Simulation summary

- In6AuPd5 (space group P2/m, No. 10): PET-OMAD-S (machine-learned potential) (remark: doubtful) lowest Γ-point phonon frequency excluding acoustic modes (imaginary reported as negative) 25.28 cm⁻¹
- NbHf4N5(001) slab (space group I4/m, No. 87), 6.7 Å slab: SevenNet-l3i5 (machine-learned potential) surface energy σ 1.36 J m⁻²
- La6GeAs3S2 (space group P-1, No. 2): r2SCAN meta-GGA unit-cell parameter a 4.331 Å, lattice parameter b 8.659 Å, unit-cell parameter c 9.671 Å
- SrRbCl2Br(100) slab (space group P4/mbm, No. 127), 11.4 Å slab: r2SCAN meta-GGA E_vac − E_CBM 1.85 eV
- WTa8 (space group I4/mmm, No. 139), neutral W(Ta) (14-fold site), calculated in a cell of 27 atoms: optPBE-vdW DOS near EF (about ±0.4 eV) 1.177 states/eV per atom
- Co2WSi3 (space group P-4m2), neutral Co-on-Si antisite (site 2 of 3), 24-atom cell: WC (remark: doubtful: the moment doesn't fit the electron count, so bands are partly filled on this k-mesh) computed gap between the highest occupied and lowest unoccupied levels 0.000 eV
- Hf2S (space group P63/mmc, No. 194), Te(S), 1/8 substitution: r2SCAN meta-GGA unit-cell parameter a 3.399 Å, unit-cell parameter c 11.87 Å, mean dopant–neighbour distance over the 6 closest atoms 2.781 Å, atomic volume change ΔΩ/Ω0 2.825 %
- Pd8Cr(100) slab (space group I4/mmm, No. 139), 4.1 Å slab: GGA-PBEsol (remark: not the ground state) average distance from each atom to its closest neighbor 2.635 Å, extent of the slab's atomic coordinates along the surface normal 2.613 Å, smallest interatomic separation 2.603 Å
- MnAg3P2O8 (space group P-1, No. 2), neutral Va(O) (site 4 of 4), 42-atom simulation cell, with respect to the elemental phases: r²SCAN+rVV10 (remark: doubtful: it includes the strain energy of another functional's geometry) ΔEf 4.04 eV
- RuNiCu9Al (space group P3m1), neutral Cu vacancy (next to 3 Al, 10 Cu and 1 Ru), 36-atom cell, from the pure elements: r2SCAN meta-GGA ΔEf 0.84 eV
- Al3IrLa, (100) film, ~9 Å thick: rVV10 (remark: doubtful) DOS near EF (about ±0.2 eV) 0.639 states/eV per atom
- RuCo4Cu3 (space group Pmmm): SOGGA DOS near EF (about ±0.4 eV) 1.213 states/eV per atom, spin polarisation in the vicinity of the Fermi level -41.39 %, maximum spin magnetic moment on a single atom 1.619 μB
- HfS2 (space group R-3m, No. 166), sheet, 1-layer slab: DFT-LDA electron band mass 0.38 m_e
- Ti2ZrSiO8 (space group Cmmm, No. 65), neutral Va(O) (next to 1 Si and 2 Ti), 48-atom simulation cell, with respect to the elemental phases: MACE-MPA-0+D3(BJ) (machine-learned potential) ΔEf 3.40 eV
- SnCoCuSe4 (space group Imma, No. 74): HSE06 hybrid DFT E_form -0.39 eV per atom
- InPdBa(110) slab (space group P213, No. 198), 10.1 Å slab: DFT-LDA DOS near EF (about ±0.2 eV) 0.665 states/eV per atom